Cu2MnGaSe4 (I-4), -1.6% (001) biaxial strain by PBEsol → net magnetic moment μ 0.50 μB per atom